Computed values

## AlHo2(101) surface [Pnma, no. 62], Ho-terminated, with Al and 2 Ho beneath
r2SCAN results
tensile surface stress averaged over directions: 1.0 N/m

## Gd0.75Sc0.25AlO3 [Pnma], random alloy
r2SCAN results
mixing energy: 23.8 meV/atom
interaction parameter: 0.634 eV per shared site
net spin moment: 0.00 μB/atom
density: 6.68 g/cm³
volume above Vegard's law: 0.6 %

## C2CoTb(011) surface [Amm2, no. 38], terminated by half a plane of Tb, with C beneath and, on the other side, terminated by half a plane of Tb, with Co beneath
r2SCAN results
mean surface energy: 2.53 J/m²
mean tensile surface stress averaged over directions: -0.8 N/m

## Ga4SnSb2Se [I-42m], Sb on Sn's site
r²SCAN+rVV10 with HSE06 band edges results
transition level above valence band (+1/0): 0.67 eV
transition level below conduction band (+1/0): 0.00 eV

## HgZn2Te3 [Cc], Li on Hg's site
HSE06 results
transition level above valence band (0/-1): 0.03 eV
transition level below conduction band (0/-1): 1.41 eV

## AgInSSe [Cc, no. 9], N atom occupying a Se lattice site
r²SCAN+rVV10 with HSE06 band edges results
unpaired electrons (charge 0): 1
unpaired electrons (charge -1): 0.00

## CNTi2 [P4/mmm, no. 123], neutral vacant Ti site, Wyckoff position 1a at (0, 0, 0), Ti-rich limit
r2SCAN results
unrelaxed formation energy: 5.91 eV
change of net moment: 0.0 μB

## NaFeO2 [P41212], neutral O vacancy, O-rich
r²SCAN+U results
defect formation energy: 4.11 eV